DFT results

[r2SCAN, contact part] monoclinic Cd3Fe(SO4)4 (Pm), element: Fe: B_hf at Fe (Fermi contact term) = 27.0 T
[r2SCAN, contact part] orthorhombic barium monoferrite (Ama2), element: Fe: B_hf at Fe (Fermi contact term) = 28.4 T
[r2SCAN, contact part] Ca2FeTaO6 (R3), element: Fe: B_hf at Fe (Fermi contact term) = 28.0 T
[r2SCAN, contact part] RaFeO3 (P-3m1), element: Fe: B_hf at Fe (Fermi contact term) = 25.5 T
[r2SCAN, contact part] α-NaFeO2 (R-3m), element: Fe: B_hf at Fe (Fermi contact term) = 23.5 T